First-principles data

## PuNi5 (space group P6/mmm, no. 191), (10-11)-oriented surface, Ni termination above Ni and Ni
r2SCAN results
workfunction: 4.3 eV

## K4ZnAs2 (space group R-3m, no. 166), As interstitial (As_i)
HSE06 results
remark: further charges may be stable
(0/1+) charge transition level above the VBM: 0.41 eV
(0/1+) charge transition level below the CBM: 1.02 eV
(1-/0) charge transition level above the VBM: 1.34 eV
(1-/0) charge transition level below the CBM: 0.08 eV

## C17H17ClN2O3 (space group P-1, no. 2), N-site vacancy (V_N), site 2i at 0.46 0.76 0.42
HSE06 results
(0/1+) charge transition level above the VBM: 2.22 eV
(0/1+) charge transition level below the CBM: 1.26 eV
(1-/0) charge transition level above the VBM: 2.61 eV
(1-/0) charge transition level below the CBM: 0.87 eV

## moganite (SiO2) (space group C2/c, no. 15), substitutional F on the O site (F_O), site 8f at 0.11 0.16 0.93
HSE06 results
(1-/1+) charge transition level above the VBM: 5.22 eV
(1-/1+) charge transition level below the CBM: 2.55 eV

## LiInW2O8 (space group C2/c, no. 15), (110)-oriented surface, O termination above O, from the bulk band edges
HSE06 results
ionization energy: 9.7 eV

## MgZn2Te3 (space group Cc, no. 9), Zn-site vacancy (V_Zn), site 4a at 0.0 0.25 0.5
r2SCAN+rVV10 with HSE06 band edges results
remark: further charges may be stable
(2-/1-) charge transition level above the VBM: 0.98 eV
(2-/1-) charge transition level below the CBM: 1.61 eV

## BaBiO2Cl (space group Cmcm, no. 63), (101)-oriented surface, O termination above BaBiCl
r2SCAN results
displacement of surface oxygen atoms away from the middle of the slab: 0.11 Å

## Sr2ZnSbN (space group P2_1/m, no. 11), (100)-oriented surface, N termination above 2 Sr
r2SCAN+rVV10 results
surface energy: 0.7 J m-2